Crystal & Symmetry & Case & Functional & Remark & Result \\
\hline
metal-ferroelectric-metal stack of (001)-oriented P4mm KNbO$_3$ and Pt(001) electrodes at zero bias & - & 17 cation planes thick, ending in NbO2, fcc Pt strained to fit the film, abrupt single-domain model, at the interface that the polarization points toward & r2SCAN+rVV10 & not checked against measurements & density of atomic contacts across the interface between film-side O and electrode-side Pt 12.7 per nm²; length of the shortest contact between oxygen in the film and platinum in the electrode 2.23 Å; average O–Pt contact length (O in the film, Pt in the electrode) 2.23 Å; density of atomic contacts across the interface between film-side Nb and electrode-side Pt 25.4 per nm²; length of the shortest contact between niobium in the film and platinum in the electrode 2.87 Å; average Nb–Pt contact length (Nb in the film, Pt in the electrode) 2.87 Å \\
Ge (Fd-3m) with Bi on 3.12% of the Ge sites (1.4×10²¹ cm⁻³) & - & periodic array of neutral dopants, at the undoped r2SCAN lattice, no spin-orbit coupling, conduction band edge taken at L & r2SCAN meta-GGA & not checked against measurements; the Fermi level is uncertain; the sampled k-points may miss some valleys & Fermi energy E$_F$ above the conduction-band minimum (CBM) 0.499 eV \\
alpha-calcium fluoride & - & Li replacing Ca, with the pure elements as reservoirs & HSE06 hybrid DFT & not checked against measurements & formation energy for E$_F$ in the middle of the band gap 4.30 eV; energetically most favorable charge state, Fermi level halfway between VBM and CBM -1 e; ΔE$_f$(q = +1) with the Fermi energy at the VBM 6.97 eV; ΔE$_f$(q = 0) with the Fermi energy at the VBM 7.62 eV; ΔE$_f$(q = -1) with the Fermi energy at the VBM 9.02 eV \\
lanthanum- and fluorine-doped HfO$_2$ in the nonpolar Pbcn o-phase (12.5% of cation sites and 6.25% of anion sites, respectively) & - & stress-free, one quasi-random Hf28La4O60F4 cell & r2SCAN+rVV10 & - & mean net Bader charge of La 2.19 e; mean net Bader charge of Hf 2.73 e; mean net Bader charge of O -1.37 e; mean net Bader charge of F -0.81 e \\
reaction Ru(acac)2(CO)2* → Ru(acac)2(CO)* + CO* on Ru(0001) precovered with 5.0 H per nm² & - & 1.59 nm² cell, acac: acetylacetonate & RPBE//rev-vdW-DF2 & the search may have missed a lower arrangement of the layer; any barrier to entering the layer is left out & apparent activation energy relative to the gas-phase reactant 0.78 eV \\
gas-phase electron–MoCl$_5$(AsH$_3$) collision process yielding the MoCl$_4$(AsH$_3$)⁺ fragment ion, a neutral Cl atom and 2 free electrons & - & - & B2GP-PLYP-D3(BJ)//ωB97X-D3(BJ) & not checked against measurements & thermodynamic threshold energy at 0 K 10.20 eV \\
Si(100)-(2×1) slab fully H-capped at the dimers, one H per dimer atom & - & etch step (*Si)2Si(OH)2 + HF(g) → (*Si)SiF(OH)2 + *SiH (HF breaking the Si-Si back bond; once the site has reacted with 1 H2O), 1.18 nm² cell & ωB97M-V//r2SCAN+rVV10 & r2SCAN+rVV10 missed its lab check on barriers & activation barrier relative to the adsorbed state 1.65 eV; transition-state energy vs. reactants at infinite separation 1.23 eV; E$_a$,rev 2.60 eV \\
the gas-phase dissociation Si(OH)(OEt)3 → Si(OEt)3 + OH & - & - & r2SCAN-D4//ωB97X-D3(BJ) & not checked against measurements & ΔE$_{diss}$(0 K) 5.62 eV \\
SiH$_3$CH$_3$ on Si-terminated tetragonal MoSi$_2$(112) with 14.5 preadsorbed F atoms per nm² & - & 1.24 nm² cell & optB88-vdW//rev-vdW-DF2 & the same calculation in rev-vdW-DF2 missed its lab check on clean surfaces; the surface itself rearranges; the layer has a lower arrangement that the search missed; may include a further rebuilding of the surface & adsorption energy (negative values indicate binding) -0.38 eV; weakening of adsorption relative to the clean surface (positive if weaker) 0.00 eV \\
an isolated pair of neutral K and Hg atoms & - & lowest electronic state found, spin-unrestricted & scalar-relativistic r2SCAN & - & ⟨S^2⟩ at 2.2 Å separation 0.75; ⟨S^2⟩ at 2.4 Å separation 0.75; ⟨S^2⟩ at 2.6 Å separation 0.75; ⟨S^2⟩ at 2.8 Å separation 0.75; ⟨S^2⟩ at 3 Å separation 0.75; ⟨S^2⟩ at 3.25 Å separation 0.75 \\
CH$_3$NCH$_2$ adsorbed on the Si-terminated NbSi$_2$(10$\bar{1}$2) surface & - & - & rev-vdW-DF2 & - & change in zero-point energy upon adsorption 0.07 eV; q$_{ads}$ (Bader) -1.32 e; ΔΦ upon adsorption (1 adsorbate per 1.53 nm²) -0.41 eV; highest adsorbate normal-mode frequency (harmonic approximation) 2990 1/cm \\
GaN(0001) surface precovered with 3/4 ML OH and 1/4 ML H$_2$O atop Ga, with 3.8 HF per nm² then adsorbed & - & reaction HF(g) → HF(surface, split or whole), 1.05 nm² cell & rev-vdW-DF2//r2SCAN+rVV10 & not checked against measurements; a rebuilt layer, which a real surface needn't reach; the polar slab has an unscreened field; the starting surface has a lower form & average reaction energy from zero to this coverage -0.94 eV; average reaction energy from 1.9 per nm² to this coverage -0.80 eV \\
the gas-phase dissociation AsF → As + F & - & - & PBE0-D3(BJ)//ωB97X-D3(BJ) & not checked against measurements & ΔE$_{diss}$(0 K) 4.16 eV \\
indium gallium oxide (amorphous, 1 In per 1 Ga) & - & O atom (neighbours Ga at 1.99 Å (which has 4 O), In at 2.06 Å (5 O), In at 2.18 Å (6 O), In at 2.22 Å (7 O); 2.48 Å from the defect) at interstitial H (charge -1; as H on metal; nearest metals Ga at 1.7 Å, In at 2.0 Å, In at 2.7 Å, Ga at 3.0 Å and In at 3.6 Å) & LAK ΔSCF on r2SCAN geometries & not checked against measurements; a learned potential made the glass; usually not the lowest form at this charge; without the cell's charged background, about 0.2 eV higher per unit of positive charge & E$_B$(O 1s) − ⟨E$_B$(O 1s, defect-free film)⟩ -0.30 eV \\
H-passivated Si$_{0.5}$Ge$_{0.5}$(001)-(2×1) strained to the Si lattice constant (−2.0%) & - & reaction SiH4(g) + H* → SiH3* + H2(g) (exchange with a surface group; the molecule's Si atom gives one of its own H atoms to the leaving group, and takes the surface's) at a surface Si atom, 2.36 nm² cell & transition-state theory on ωB97M-V//r2SCAN+rVV10 & not checked against measurements; one random arrangement of the alloy & log10 r (r in s⁻¹ per free site), from the gas phase at 1 Torr and 400 °C -11.7; log10 r (r in s⁻¹ per free site), from the gas phase at 1 Torr and 600 °C -7.7; log10 r (r in s⁻¹ per free site), from the gas phase at 1 Torr and 800 °C -5.1; log10 r (r in s⁻¹ per free site), from the gas phase at 1 Torr and 1000 °C -3.3; log10 of the rate constant in s⁻¹ from the adsorbed state at 400 °C -4.8; log10 of the rate constant in s⁻¹ from the adsorbed state at 600 °C -0.5 \\
free pair of neutral lithium and calcium atoms & - & lowest electronic state found & scalar-relativistic r2SCAN & - & energy of the next electron configuration found above the lowest at 1.6 Å separation 0.07 eV; energy of the next electron configuration found above the lowest at 1.8 Å separation 0.12 eV; energy of the next electron configuration found above the lowest at 2 Å separation 0.37 eV; energy of the next electron configuration found above the lowest at 2.2 Å separation 0.59 eV; energy of the next electron configuration found above the lowest at 2.4 Å separation 0.23 eV; energy of the next electron configuration found above the lowest at 2.6 Å separation 0.04 eV \\
low-density a-InGaZnO$_4$ (4.75 g/cm³) with interstitial H & - & charge +1, as a hydroxyl whose O is bonded to Ga at 1.91 Å, Ga at 1.94 Å, with the next O 2.77 Å from H & r2SCAN meta-GGA & a learned potential made the glass; this method's wavenumbers just missed their lab check & O-H stretching frequency in the harmonic approximation 3804 1/cm; length of the O–H bond 0.963 Å; Bader charge of the hydrogen atom 0.61 e \\
alpha-germanium & - & substitutional As adjacent to substitutional B, at the measured lattice, charge 0, atom: B with 3 Ge at 2.15 Å and 1 As at 2.18 Å, part of the defect & HSE06 ΔSCF on r2SCAN geometries & such values missed their lab check, which had only other elements; one k-point can split like atoms by about 0.3 eV & B 1s XPS chemical shift vs. B on the Ge site (q = -1) 0.67 eV \\
gas-phase reaction TaF4(OH) → TaF4 + OH & - & - & a collision-limit estimate on ωB97M(2)//PBE0-D3(BJ) & not checked against measurements & log₁₀ of the upper-bound high-pressure-limit rate coefficient in s⁻¹ at 200 °C -35.6; log₁₀ of the upper-bound high-pressure-limit rate coefficient in s⁻¹ at 300 °C -26.3; log₁₀ of the upper-bound high-pressure-limit rate coefficient in s⁻¹ at 400 °C -19.8 \\
CoSi$_2$(111) slab with one Ta atom substituted at the Co site 3.8 Å below its Si-terminated surface & - & Ta relaxes off the site & r2SCAN+rVV10 on rescaled rev-vdW-DF2 geometries & the same calculation in rev-vdW-DF2 missed its lab check on pure metals; the thin clean slab is slightly more stable with its upper planes slid & substitution energy of Ta for Co relative to solid Ta and ferromagnetic bulk Co 2.18 eV \\
initially bare Ir(111), after adsorbing 15.7 F per nm² & - & 0.76 nm² cell & r2SCAN+rVV10 & - & mean Bader charge before modification of surface Ir bonded to 1 F of the added atoms -0.07 e; avg. Bader partial charge, surface Ir carrying 1 added F, after modification 0.46 e; initial mean bond distance to back-bonded Ir neighbours, intact bonds, for surface Ir that takes up 1 added F 2.699 Å; mean Ir–Ir back-bond length after modification, intact back bonds of surface Ir bonded to 1 added F 2.689 Å \\
LuTl$_3$ & Pm$\bar{3}$m & - & PBEsol + Boltzmann transport with electron-phonon scattering & the same calculation in r2SCAN missed its lab check on Hall coefficients for a constant mean free path & weak-field ordinary Hall coefficient at 295 K -2.41 ×10⁻¹⁰ m³/C; phonon-limited μ$_H$(295 K) 15 cm2/V·s \\
vacancy-compensated La-doped Pca2₁ HfO$_2$, La on 12.5% of cation sites and vacancies on 3.12% of O sites & - & (111) film at 0% biaxial strain, one quasi-random Hf28La4O62 cell, single domain, axis 1 the long one and 3 along the polarization as counted from fluorite & r2SCAN+rVV10 & not checked against measurements & clamped-film piezoelectric coefficient d$_{33}$,f along the film normal -0.79 pm/V \\
gallium zinc oxide (amorphous, 2 Ga per 1 Zn) & - & Ga atom (with a share of the trapped electrons; neighbours O at 1.87, 1.87 and 1.98 Å; nearest metal Ga at 2.60 Å; 1.51 Å from the defect) at an O vacancy (charge 0; the missing O was bonded to 2 Ga and 1 Zn; nearest metals Ga at 1.5 Å, Ga at 1.7 Å, Zn at 2.2 Å, Ga at 3.2 Å and Ga at 3.3 Å) & r2SCAN ΔSCF & not checked against measurements; a learned potential made the glass & E$_B$(Ga 2p) − ⟨E$_B$(Ga 2p, defect-free film)⟩ -0.36 eV \\